cubic perovskite F₃KNi, under biaxial strain of +0.75% in the (001) plane by PBEsol+U (remark: not the ground state) => largest on-site spin moment 1.800 Bohr magnetons, strain energy per atom 0.906 meV atom⁻¹, mean in-plane stress σ∥ (positive = tensile) 1.511 GPa [experiment: unstrained F3KNi (perovskite, Pm-3m): ordered moment 2.2 μB (for Ni)]
Cd₃Se₂SnTe₂ (space group No. 6), same cell size and shape as SnGe₃Se₂Te₂ by rev-vdW-DF2 => average nearest-neighbor distance ⟨dNN⟩ 2.859 Å, mean distance between the cadmium site and the 3 closest atoms 2.914 Å
Si5Ge7 (space group Cm) by GFN1-xTB (tight binding) => Hill-averaged shear modulus GH 38.63 GPa, Young's modulus E in the Hill approximation 99.26 GPa
KO₆ScTi₂ (space group No. 123), same cell size and shape as KScNb₂O₆ by r²SCAN => average nearest-neighbor distance ⟨dNN⟩ 2.125 Å, mean distance between the titanium site and the 6 closest atoms 2.001 Å
TiMoAl6 (space group P4/mmm) by PET-OMAD-S (machine-learned potential) => volume 15 Å³ per atom
Mo₂Pt₆W (space group No. 12), -1.6% strain applied along the [001] axis by PET-OMat-S (machine-learned potential) => volume 15 Å³ per atom
Ge₆Mn₃Nb₃Y (space group No. 183) by r²SCAN => electronic DOS in a window of about ±0.4 eV centered on the Fermi energy 0.530 states/eV per atom, spin polarisation of the electronic states near the Fermi level -28.27 %, largest on-site spin moment 3.568 Bohr magnetons
Mg2CdZn3O6 (space group P3m1) by GGA-PBEsol => unit-cell edge length a 3.296 Å, c 15.98 Å, volumetric mass density 5.004 g/cc, average nearest-neighbor distance ⟨dNN⟩ 1.988 Å
Cu₅Ni (space group No. 187) by GGA-PBEsol => computed energy band gap 0.0 eV
Co₃GeIrSi₃ (space group No. 146), at 5 GPa by SevenNet-l3i5 (machine-learned potential) => lowest optical phonon frequency at Γ (imaginary shown as negative) 102.7 cm^-1
Te₂V, two-dimensional structure by GGA-PBE => total magnetic moment per atom 0.3 μ_B/atom
Bi₅PSe₃Te₃ (space group No. 156) by rVV10 => lowest optical phonon frequency at Γ (imaginary shown as negative) 17.47 cm^-1
α-Mg by GGA-PBEsol (remark: without LO-TO splitting) => maximum zone-center phonon frequency (no LO-TO splitting) 251 cm^-1 [experiment: highest zone-centre phonon 7.23 THz, or 241 cm⁻¹ (hcp, 290 K, Γ3+ mode, from force-constant fit to measured phonon data)]
wurtzite InN (space group No. 186), under biaxial strain of -1.5% in the (101̄0) plane by PET-OMat-S (machine-learned potential) => strain energy per atom 4.771 meV atom⁻¹, mean in-plane stress σ∥ (positive = tensile) -3.188 GPa
MoO₆W, two-dimensional structure, -1% in-plane uniaxial strain perpendicular to the shortest lattice vector by GGA-PBE => unit-cell edge length a 3.733 Å, b lattice parameter 3.812 Å, average nearest-neighbor distance ⟨dNN⟩ 1.788 Å, geometric thickness (center to center of the outermost atoms) 6.461 Å, shortest O nearest-neighbour distance 1.678 Å, first-shell O bond distance (max.) 1.993 Å
Si₃Ta₄ (space group No. 160) by r²SCAN (remark: doubtful: it includes the strain energy of another functional's geometry) => formation enthalpy 0.1 eV per atom
In2Al2PBi3 (space group Pmm2) by GGA-PBEsol => volume 31 Å³ per atom
Ge₃Si₂Sn₃ (space group No. 25) by GGA-PBEsol => formation enthalpy 0.1 eV per atom
β-Si3N4 (space group P63/m), started as P63 by RPBE+D3 => computed energy band gap 4.4 eV [experiment: Si3N4 (amorphous): band gap 5.0 eV (stoichiometric)]
Sn2STe (space group Pm), +1.5% biaxial strain in the (010) plane by GGA-PBEsol => unit-cell edge length a 4.508 Å, b lattice parameter 4.192 Å, c 6.298 Å, volumetric mass density 5.568 g/cc, average nearest-neighbor distance ⟨dNN⟩ 2.761 Å, shortest S nearest-neighbour distance 2.629 Å
YGa3N4 (space group Cmmm), on the lattice of YSc3N4 by MACE-MPA-0 (machine-learned potential) (remark: without LO-TO splitting) => maximum zone-center phonon frequency (no LO-TO splitting) 534 cm^-1
S₇SeSn₄ (space group No. 156), under uniaxial strain of +4.5% in the [0001] direction, other dimensions fixed by r2SCAN+D3(BJ) => average electron effective mass 0.40 m_0
BiLi₂NbO₆ (space group No. 146) by CHGNet 0.3.0 (machine-learned potential) => compression modulus 95 GPa
L11 CuNi (space group No. 166) by AM05 => total magnetic moment per atom 0.1 μ_B/atom